- ZrCl4 on α-SiO2(0001) (quartz) with 9.7 F/nm², molecularly adsorbed at 0.70 per nm²: r2SCAN+rVV10 d_min(Zr_ads-F_surf) 2.50 angstrom, largest change in d(Zr–Cl) from the free to the adsorbed molecule 0.028 angstrom